Computed values

Within r2SCAN, Nb substituting for Mo (site 1 of 4) in Mo3RuN4 (P-6m2) (16.7% Nb) (remark: doubtful: a reported test of magnetic order or of stability may not show what is said of it) is found to have a mean distance from the doped site to its 6 nearest neighbours of 2.219 Å.
Within r2SCAN, a Ga_Co center in MgTl2CoF6 (Fm-3m, No. 225) (1-in-4 replacement) (remark: doubtful: two programs disagree under PBEsol) is found to have a mean distance from the doped site to its 6 nearest neighbours of 1.922 Å.
Within r2SCAN, a Ni_W center (site 2 of 2) in monoclinic tungsten(VI) oxide (P21/c, No. 14) (1-in-8 replacement) is found to have a mean distance from the doped site to its 6 nearest neighbours of 1.849 Å and a change in volume per atom of -4.662 %.
Within r2SCAN, a C_N center (site 2 of 4) in Sc6AlN7 (I4/mmm, No. 139) (14.3% C substitution) (remark: doubtful: the k-mesh, or the interpolation on it, may be too coarse) is found to have a mean distance from the doped site to its 6 nearest neighbours of 2.272 Å.